DFT results

kyawthuite (BiSbO4) (space group No. 15) was studied in G0W0@r2SCAN (with r2SCAN's spin-orbit coupling added), where its smallest direct bandgap in single-shot GW (G₀W₀) with spin–orbit effects equals 4.45 eV and its computed G₀W₀+SOC gap difference Eg(direct) − Eg(fundamental) equals 0.04 eV.
The (0 1 1) facet of orthorhombic intermetallic HfZrIr (space group No. 69) was studied in r2SCAN, where its surface energy equals 2.10 J m-2.
CaEuN2 (space group C2/m) was studied in r2SCAN+rVV10, where its bulk modulus equals 59 GPa.
Bi8In3Nb4AsO28 (space group P2/m) was studied in HSE06, where its computed E_gap with SO coupling equals 1.53 eV, its crystal density equals 7.94 g/cc and its energy relative to the most stable decomposition products equals 100 meV atom⁻¹.
tetragonal intermetallic Fe5Pt4 (space group No. 139) was studied in r2SCAN, where its max. atomic moment equals 3.30 Bohr magnetons, its saturation magnetization equals 1.62 T, its spin polarization ratio at the Fermi energy (absolute value) equals 55 % and its energy by which FM order is favored over the best competing order equals 10 meV per magnetic atom.
ScIrGe (space group Pnma) was studied in r2SCAN, where its net magnetization equals 0.00 Bohr magnetons per atom.
Within r2SCAN, tetragonal intermetallic Fe4CoGa (space group No. 123) is found to have an average formation energy E_f for a vacancy set of 1.06 eV.
The (2 1 3) facet of tetragonal lithium ruthenium oxide (LiRu2O6) (space group No. 136) was studied in r2SCAN, where its WF equals 6.14 eV.
The (1 1 1) facet of cubic cobalt platinum silicide (CoPt3Si8) (space group No. 221) (nonmagnetic calculation) was studied in LDA, where its surface energy equals 1.11 J m-2.
Within r2SCAN+rVV10, tetragonal ordered ZnSn0.5Ge0.5As2 (space group No. 82) is found to have a proportion of the equilibrium crystal habit covered by {001} faces of 0.6 %.
Within r2SCAN, HfTaCN (space group P4/mmm) is found to have a net magnetization of 0.00 Bohr magnetons per atom.
tetragonal intermetallic SrCu11 (space group No. 141) was studied in r2SCAN, where its net magnetization equals 0.00 Bohr magnetons per atom.